Calculated properties

| Formula | Space group | System | Method | Calculated smallest direct gap [eV] | measured |
|---|---|---|---|---|---|
| Al2 In1 O6 Sc1 | R3, #146 | -3% isotropic strain within the (0001) plane | GGA-PBE | 3.904 | - |
| ScAlO3 | R3c | - | HSEsol | 6.785 | - |
| Sr2TiN2Br2 | I4/mmm | - | GGA-PBE | 0.467 | - |
| PbTe | Fm-3m | at 4 GPa | HSE | 0.604 | PbTe (rocksalt, Fm-3m) at ambient pressure: smallest direct gap 0.32 eV (300 K) |